Calculated properties

| Crystal | System | Theory | Remark | Result |
|---|---|---|---|---|
| amorphous InGaZnO4 of low density (4.75 g/cm³) | Ga atom (bonded to 4 O at 1.81 to 1.90 Å) (the lower in coupling of 2 such), defect-free, quenched sample 6 | DFT (r2SCAN) | such values missed their lab check; a learned potential made the glass | ⁷¹Ga quadrupolar coupling constant C_Q -12.9 MHz; quadrupolar asymmetry parameter ηQ 0.84 |
| amorphous SiO2 surface bearing 4.1 OH groups per nm² | reaction O-H* + HfCp(NMe2)3 → O-Hf(C5H5)(NMe2)2* + HNMe2 (HfCp(NMe2)3 = (cyclopentadienyl)tris(dimethylamido)hafnium), in-plane cell area 1.45 nm² | r2SCAN+rVV10 | one patch of a glass that a learned potential made; the slab has a lower form | transition-state Bader charge of the reacting O atom -1.57 e; transition-state Bader charge of the reacting H atom 0.43 e; transition-state Bader charge of the reacting Hf atom 2.35 e; transition-state Bader charge of the reacting N atom -1.17 e |
| bare amorphous HfO2 | ligand transfer O* + Hacnac → O-H* + acnac* (acnac = 4-iminopent-2-en-2-olate), which hands acnac to a top Hf atom (originally bonded to 5 O), 1.19 nm² cell | rev-vdW-DF2//r2SCAN+rVV10 | not checked against measurements; one patch of a glass that a learned potential made | reactant adsorption energy before reaction (negative means binding) -2.20 eV; product energy with respect to the separated reactants -1.79 eV; reaction energy (from the separated reactants to the product, in the surface's lowest form found) -2.63 eV |
| step in which adsorbed CH3NC(CH3)NCH2 and adsorbed O react to give adsorbed CH3NC(CH3)NCH and adsorbed OH on Ru(10-11) | - | harmonic transition-state theory on r2SCAN+rVV10//rev-vdW-DF2 | the same calculation in rev-vdW-DF2 missed its lab check on barriers | log10 of the forward reaction rate per site in s⁻¹ at unit coverages and 200 °C -0.4; log10 of the forward reaction rate per site in s⁻¹ at unit coverages and 300 °C 2.1; log10 of the forward reaction rate per site in s⁻¹ at unit coverages and 400 °C 3.8; lg(k_rev/s⁻¹) at 300 °C, site-normalised, unit coverages 2.1 |